Simulation summary

HfZr3O8 in Amm2, #38, -2% (001) biaxial strain by r²SCAN (remark: doubtful) → hole conductivity effective mass (directional harmonic mean) 1.234 m_e
SiGe in C2/m, #12, biaxially strained by +1.5% in the (100) plane, cell otherwise fixed by GGA-PBE → hole conductivity effective mass (directional harmonic mean) 0.111 m_e, elastic strain energy 5.607 meV per atom, avg. in-plane stress (+ = tension) 2.644 GPa
Mg2GeO4 in P-3m1, +1.6% uniaxial strain along [11-20], other dimensions held by r²SCAN → hole conductivity effective mass (directional harmonic mean) 6.559 m_e, elastic strain energy 1.351 meV per atom, axial stress under uniaxial loading (tensile positive) 2.844 GPa
Pb6ZnTe7 in R-3m, #166 by r²SCAN → hole conductivity effective mass (directional harmonic mean) 0.135 m_e